compound; case; theory; remark; result
CaMgSi2O6 glass; reaction Si-O + HF → Si-F + H-O of one molecule with one Si-O bond, at one 1.62 Å bond picked for a low transition state, with the attacked Si bonded to 4 O, and the leaving O to 1 Si and 2 Mg at angles of 110° and 120° to the bond, with the molecule beside it, before it reacts; r2SCAN+rVV10; "a learned potential made the glass; other bonds change too"; "internuclear distance r between the attacked silicon and the leaving oxygen 1.62 Å; r(Si_attacked–F_molecule) 2.86 Å; separation between the incoming molecule's F and the transferred H 0.99 Å; interatomic distance between the departing O and the migrating H 2.43 Å"
Si30B8O72 glass (a borosilicate with cation ratio B:Si = 4:15); reaction Si-O + NH3 → Si-NH2 + H-O of one molecule with one Si-O bond, reactant geometry with the molecule by one typical bond, r(Si–O) = 1.61 Å, θ(Si–O–Si) = 153°, CN(attacked Si) = 4 O, CN(leaving O) = 2 Si; r2SCAN+rVV10; "the glass is a bond-switching model; other bonds change too"; "internuclear distance r between the attacked silicon and the leaving oxygen 1.61 Å; r(Si_attacked–N_molecule) 4.65 Å; separation between the incoming molecule's N and the transferred H 1.02 Å; interatomic distance between the departing O and the migrating H 4.32 Å"
amorphous Zn2SiO4; reaction Si-O + H2 → Si-H + H-O of one molecule with one Si-O bond, at one 1.62 Å bond picked for a low transition state, with the attacked Si bonded to 4 O, and the leaving O to 1 Si and 2 Zn at angles of 120° and 141° to the bond, in the product; r2SCAN+rVV10; "a learned potential made the glass; other bonds change too; reducing the cations instead may be far more favourable; the attacked bond doesn't fully break"; "internuclear distance r between the attacked silicon and the leaving oxygen 1.82 Å; r(Si_attacked–H_mol) for the molecule's attacking atom 1.58 Å; distance of the transferred hydrogen from the incoming molecule's attacking hydrogen 2.03 Å; interatomic distance between the departing O and the migrating H 1.00 Å"
amorphous SiO2 with one OH group to six Si (modelled as Si36O75H6); reaction Si-O + HBr → Si-Br + H-O of one molecule with one Si-O bond, at one 1.59 Å bond picked as typical, with the attacked Si bonded to 4 O, and the leaving O to 2 Si at an angle of 172° to the bond, at the transition state; r2SCAN+rVV10; "the glass is a bond-switching model; the attacked bond doesn't fully break"; "internuclear distance r between the attacked silicon and the leaving oxygen 1.80 Å; r(Si_attacked–Br_molecule) 2.66 Å; separation between the incoming molecule's Br and the transferred H 3.06 Å; interatomic distance between the departing O and the migrating H 0.99 Å"
glassy SiO_x at x = 1.75 (Si40O70 structural model); reaction Si-O + HCl → Si-Cl + H-O of one molecule with one Si-O bond, reactant geometry with the molecule by one typical bond, r(Si–O) = 1.63 Å, θ(Si–O–Si) = 137°, CN(attacked Si) = 4 O, CN(leaving O) = 2 Si; r2SCAN+rVV10; the glass is a bond-switching model; "internuclear distance r between the attacked silicon and the leaving oxygen 1.63 Å; r(Si_attacked–Cl_molecule) 4.03 Å; separation between the incoming molecule's Cl and the transferred H 1.29 Å; interatomic distance between the departing O and the migrating H 3.15 Å"
organosilicate glass (SiCOH) with CH2 as a quarter of its bridges (modelled as Si32C16O48H32); reaction Si-O + CH3OH → Si-OCH3 + H-O of one molecule with one Si-O bond, at one 1.64 Å bond picked for a low transition state, with the attacked Si bonded to 3 O and 1 C, and the leaving O to 2 Si at an angle of 131° to the bond, at the transition state; r2SCAN+rVV10; "the glass is a bond-switching model; the highest of 2 saddles"; "internuclear distance r between the attacked silicon and the leaving oxygen 1.89 Å; r(Si_attacked–O_molecule) 1.82 Å; separation between the incoming molecule's O and the transferred H 1.46 Å; interatomic distance between the departing O and the migrating H 1.05 Å"
amorphous Si4O5N2; reaction Si-O + HBr → Si-Br + H-O of one molecule with one Si-O bond, at one 1.64 Å bond picked as typical, with the attacked Si bonded to 3 O and 1 N, and the leaving O to 2 Si at an angle of 117° to the bond, in the product; r2SCAN+rVV10; a learned potential made the glass; "internuclear distance r between the attacked silicon and the leaving oxygen 2.96 Å; r(Si_attacked–Br_molecule) 2.22 Å; separation between the incoming molecule's Br and the transferred H 2.18 Å; interatomic distance between the departing O and the migrating H 0.97 Å"
amorphous SiO2 of ordinary density, built by bond switching; reaction Si-O + HBr → Si-Br + H-O of one molecule with one Si-O bond, at one 1.62 Å bond picked for a low transition state, with the attacked Si bonded to 4 O, and the leaving O to 2 Si at an angle of 122° to the bond, at the transition state; r2SCAN+rVV10; "the glass is a bond-switching model; the attacked bond doesn't fully break"; "internuclear distance r between the attacked silicon and the leaving oxygen 1.73 Å; r(Si_attacked–Br_molecule) 2.84 Å; separation between the incoming molecule's Br and the transferred H 1.78 Å; interatomic distance between the departing O and the migrating H 1.12 Å"